First-principles data

amorphous InGaZnO4, O atom (bonded to 1 In, 2 Ga and 1 Zn; 3.24 Å from the defect) at an O vacancy holding one H (charge -1; as H on metal; the missing O was bonded to 1 In, 1 Ga and 1 Zn; nearest metals In at 1.9 Å, Ga at 2.1 Å, Zn at 2.1 Å, Ga at 2.8 Å and Ga at 3.2 Å) / LAK on r²SCAN geometries (remark: such values missed their lab check; a learned potential made the glass; it may ionize in a larger cell; metals trap two of the electrons, and in HSE06 such forms are almost never as stable as charge +1) / quadrupole coupling C_Q of ¹⁷O -1.34 MHz